DFT results

NiSi2 in No. 225 by rVV10 -> bulk modulus K 134 GPa
HfZrN2 in P-3m1 by MACE-MPA-0 (machine-learned potential) -> bulk modulus K 251 GPa
Li2TlPb in Fm-3m, on the lattice of Li2CdPb by PET-OMat-S (machine-learned potential) -> bulk modulus K 39 GPa
Mg2HfSiO6 in No. 146 by SevenNet-0 (machine-learned potential) -> bulk modulus K 155 GPa
W3FeB8 in P3m1 by SevenNet-l3i5 (machine-learned potential) -> bulk modulus K 325 GPa
TaNbTe5 in No. 6 by PET-OMAD-S (machine-learned potential) -> bulk modulus K 53 GPa
Li2TaPO6 in No. 146 by DFT (PBEsol) -> bulk modulus K 186 GPa
PbTi2SnO6 in No. 225 by DFT (PBEsol) -> bulk modulus K 191 GPa
CdMg3STe3 in No. 25 by PET-MAD-S 1.6 (machine-learned potential) -> bulk modulus K 41 GPa
GaAs in No. 186, on the lattice of InAs by RPBE -> bulk modulus K 17 GPa [measured: unstrained GaAs (cubic, F-43m): bulk modulus 75 GPa]
B2 CoAl in Pm-3m by EAM (force field) -> bulk modulus K 131 GPa [measured: bulk modulus 162 GPa (CsCl type)]
Al2Ru in Fm-3m by optB86b-vdW -> bulk modulus K 131 GPa
RuNiGe2 in Pmc21 by PET-OMat-S (machine-learned potential) -> bulk modulus K 158 GPa
ZrMo3C2N2 in No. 164 by PET-OMAD-S (machine-learned potential) -> bulk modulus K 297 GPa
In3P2Sb in No. 156 by MACE-MPA-0 (machine-learned potential) -> bulk modulus K 53 GPa
Sn4Si in R-3m by GFN1-xTB (tight binding) -> bulk modulus K 58 GPa